First-principles data

[PBE+D3] KC(100) (space group Immm), film thickness 7.0 Å (remark: doubtful: it includes the strain energy of another functional's geometry): surface energy σ = 0.4 J/m²
[r2SCAN+rVV10] ordered W₀.₅Mo₀.₅PCl (space group P3m1), neutral V_Cl center (next to 3 W), (0001)-oriented, in-plane biaxial strain of +2.25%, supercell size 24 atoms: theoretical largest energy gap near the Fermi level = 0.250 eV, theoretical energy gap between occupied and unoccupied states = 0.000 eV
[DFT (PBEsol)] NaInO₂ (sodium indate) (space group R3̄m), neutral V_O center, 28-atom supercell, referenced to the pure elements: formation energy E_f = 4.3 eV
[DFT (PBEsol)] LiZn(110) (space group Pm3̄m), film thickness 6.4 Å: density of states N(E) averaged over approximately EF ± 0.2 eV = 0.339 states/eV per atom
[DFT (PBEsol)] Ni₂Cu₃(101̄1) (space group R3̄m), film thickness 6.4 Å: workfunction = 4.8 eV
[optB88-vdW] HfZr2N3 (space group C2/m), (010) surface, 14.4 Å film: density of states N(E) averaged over approximately EF ± 0.2 eV = 0.367 states/eV per atom
[EAM (force field)] AgAl(101̄1) (space group R3̄m), film thickness 10.2 Å: surface energy σ = 1.1 J/m²
[revTPSS] Ru₈Ge₂BP (space group I4mm): density of states N(E) averaged over approximately EF ± 0.4 eV = 0.867 states/eV per atom
[DFT (PBE)] NaCuHgI₄ (space group P222): cell volume per atom = 42 Å3/atom
[r2SCAN meta-GGA] ordered Ge₀.₇₅Si₀.₂₅ (space group Cm), Bi_Ge center (site 9 of 9), on 1 of 27 sublattice sites (remark: doubtful): energy of substitution = 1.4 eV
[DFT (PBE)] ordered Ga₀.₇₅Al₀.₂₅Sb (space group R3m), Sn_Ga center (site 1 of 3), on 1 of 12 sublattice sites (remark: doubtful): energy of substitution = 0.7 eV
[DFT (PBE)] Sn3SiO8 (space group Cmmm): a-axis length = 6.607 Å, cell length b = 6.621 Å, lattice constant c = 6.233 Å